Calculated properties

| Crystal | Space group | Case | Theory | Remark | Substitution energy [eV] |
|---|---|---|---|---|---|
| YScN$_2$ | P4/mmm | oxygen substitutional on nitrogen (next to 4 Sc and 2 Y), site fraction 1/16 | MACE-MPA-0 (machine-learned potential) | - | -3.44 |
| In$_4$NP$_2$Sb | P$\bar{4}$m2 | germanium substitutional on phosphorus, site fraction 1/8 | PET-MAD-S 1.6 (machine-learned potential) | - | 1.24 |
| hcp Re | P6$_3$/mmc | tungsten substitutional, site fraction 1/36 | DFT-PBE | doubtful: it includes the strain energy of another functional's geometry | 0.54 |
| TaWS$_4$ | P$\bar{6}$m2 | iodine substitutional on sulfur (next to 3 Ta), site fraction 1/16 | rev-vdW-DF2 | - | 0.62 |
| HfSTe | - | Cl substituting for Te in a sheet, 1 in 12 | PET-MAD-S 1.6 (machine-learned potential) | - | -1.74 |
| PtCuAl$_3$ | P3m1 | silver substitutional on platinum, biaxial ε$_∥$ = +2% on (0001), doping level 1/9 | DFT-r2SCAN | - | 2.95 |
| Hf$_6$C$_5$ | C2/m | boron substitutional on carbon (site 3 of 3), site fraction 1/15 | optB88-vdW | doubtful: it includes the strain energy of another functional's geometry | 1.36 |
| Sr$_2$Ca$_2$SiGe | Pmn2$_1$ | scandium substitutional on calcium (next to 1 Ge and 3 Si), site fraction 1/8 | DFT-PBEsol | - | 0.30 |
| In$_2$Fe$_2$CSe | P4mm | antimony substitutional on selenium, site fraction 1/4 | PET-OMat-S (machine-learned potential) | - | 0.47 |
| Zr2Sn2S5Se3 | Cm | P substituting for S (site 2 of 3), 1 in 10 | DFT-PBEsol | - | 2.28 |
| CdPbSTe | R3m | aluminum substitutional on lead, site fraction 1/7 | DFT-r2SCAN | doubtful | 0.05 |
| ordered Cu$_2$Sb$_{0.5}$As$_{0.5}$ | P4mm | phosphorus substitutional on arsenic, site fraction 1/4 | optB88-vdW | doubtful: it includes the strain energy of another functional's geometry | 0.10 |
| ordered W$_{0.5}$Mo$_{0.5}$S$_2$ | P$\bar{6}$m2 | chromium substitutional on molybdenum, site fraction 1/4 | PET-OMat-S (machine-learned potential) | doubtful: it includes the strain energy of another functional's geometry | 0.75 |
| Sn$_2$GeSi$_3$N$_8$ | Pm | aluminum substitutional on silicon (site 3 of 3), site fraction 1/6 | PBE+D3 | doubtful: it includes the strain energy of another functional's geometry | 0.75 |
| Bi$_3$SbTe$_6$ | P1 | arsenic substitutional on tellurium (site 1 of 6), site fraction 1/18 | r2SCAN+rVV10 | doubtful: it includes the strain energy of another functional's geometry | 1.07 |
| SnGeSTe | R3m | Bi substituting for Ge, 1 in 7 | r2SCAN+rVV10 | - | 0.50 |
| ordered InSe$_{0.5}$S$_{0.5}$ | R3m | arsenic substitutional on sulfur, site fraction 1/7 | MACE-MPA-0+D3(BJ) (machine-learned potential) | - | 1.49 |
| HCdOCl | P63mc | Br substituting for Cl, 1 in 8 | PET-OMat-S (machine-learned potential) | - | 0.51 |
| HgS | P6$_3$mc | antimony substitutional on mercury (site 2 of 3), site fraction 1/18 | DFT-r2SCAN | - | 1.29 |
| B20 RuSi | - | aluminum substitutional on silicon, site fraction 1/16 | PET-OMAD-S (machine-learned potential) | - | 0.27 |
| Hf$_2$Ti$_2$NbN$_5$ | R3m | tungsten substitutional on niobium, site fraction 1/4 | PET-OMat-S (machine-learned potential) | - | 2.02 |
| KAgGeF6 | F-43m | In substituting for Ge, 1 in 4 | DFT-PBEsol | doubtful: it includes the strain energy of another functional's geometry | 1.34 |
| ZrBeSi | P6$_3$/mmc | aluminum substitutional on silicon, site fraction 1/8 | DFT-PBEsol | - | 1.40 |
| YSc$_2$In$_2$N$_5$ | R3m | zirconium substitutional on yttrium, site fraction 1/4 | r2SCAN+D3(BJ) | - | 0.16 |
| GeSb$_2$Se$_2$Te$_2$ | R$\bar{3}$m | arsenic substitutional on selenium, site fraction 1/8 | DFT-PBEsol | - | 0.64 |
| wurtzite ZnS | - | phosphorus substitutional on sulfur, site fraction 1/18 | DFT-r2SCAN | - | 2.73 |
| B4N3P | Cm | Si substituting for B (next to 2 N), 1 in 16 | r2SCAN+rVV10 | doubtful: it includes the strain energy of another functional's geometry | 4.99 |
| Co$_2$Cu | P$\bar{3}$m1 | nickel substitutional on cobalt, site fraction 1/18 | DFT (LDA) | doubtful: it includes the strain energy of another functional's geometry | -0.01 |
| Mg$_2$PdAg | Cmmm | gold substitutional on silver, biaxial ε$_∥$ = +1.2% on (110), doping level 1/8 | PW91 | doubtful: it includes the strain energy of another functional's geometry | -0.78 |
| MgZnSn$_2$O$_6$ | R3 | aluminum substitutional on tin (site 2 of 2), site fraction 1/8 | MACE-MPA-0 (machine-learned potential) | - | -2.18 |
| BiSbS$_3$ | - | tin substitutional on bismuth in a sheet, site fraction 1/4 | DFT-PBEsol | - | 0.20 |
| NbMoS3Se | P3m1 | Br substituting for Se, 1 in 4 | PBE+D3(BJ) | - | -0.77 |